DFT results

cubic Zr2C (space group Fd-3m)
functional: LDA
theoretical band gap: 0.00 eV

Ti<sub>2</sub>CSb (space group R-3m)
functional: PBEsol+DMFT
theoretical band gap: 0.00 eV